H3Br4O2Cl [P1, #1] by DFT-r2SCAN -> electron effective mass in the lightest direction 0.83 m0, electron effective mass in the heaviest direction 6.56 m0, electron density-of-states effective mass 2.22 m0, energy of the next band above the CBM at the same k-point, relative to the CBM 0.34 eV, smallest splitting between the lowest and next conduction bands near the conduction band minimum 0.22 eV, effective hole mass mh* along the direction of smallest mass 1.81 m0